First-principles data

| formula | space group | method | remark | alloy formation enthalpy from the F-43m parent compounds SrYAgIn and BaYAgIn [meV per atom] |
|---|---|---|---|---|
| In3Ag3Y3Sr2Ba | No. 44 | DFT-r2SCAN | doubtful: it includes the strain energy of another functional's geometry | 3.844 |